We ran GGA-PBEsol on MgNiSi in #129 and found that its electronic density of states near the Fermi level (within about 0.2 eV) is 0.508 states/eV per atom.

We ran TM on Ti4ZnInN2 in #187 and found that its E_f is -1.13 eV atom⁻¹.